PBEsol run on AuIn₄ (space group No. 12), -1% (100) biaxial strain finished: largest Au–ligand distance in the first coordination shell = 2.806 Å, out-of-plane strain ε_⊥ for the (100) orientation = 1.127 %
r2SCAN+rVV10 run on NbPtS₄ (space group No. 10), external pressure of 0.5 GPa finished: mean density of states in a window of roughly ±0.2 eV centred on E_F = 0.600 states/eV per atom
PET-OMat-S+D3(BJ) (machine-learned potential) run on HfS₄Ti (space group No. 164), +2% (0001) biaxial strain (remark: without LO-TO splitting) finished: highest optical phonon frequency at Γ = 341 cm⁻¹
PBEsol run on HfTiNbN3 (space group P-3m1), P-3m1 order with 0% unlike pairs finished: cell volume per atom = 10.4 Å3/atom